DFT results

Calculations on cubic Co$_{2}$AlSi [Fm$\bar{3}$m] (ferromagnetic configuration) with HSEsol yield a density of states within about 0.4 eV of the Fermi energy of 0.192 states/eV per atom, a spin polarisation near the Fermi level of 32.41 %, an isotropic shear modulus μ (Hill approximation) of 122.6 GPa, a VRH Young's modulus of 311.2 GPa, an elastic stiffness c11 of 368.1 GPa and an elastic stiffness c12 of 152.9 GPa.

With PBEsol, we obtain for tetragonal Hf$_{5}$Fe$_{4}$Au [P4/mmm] a density of states within about 0.2 eV of the Fermi energy of 0.550 states/eV per atom.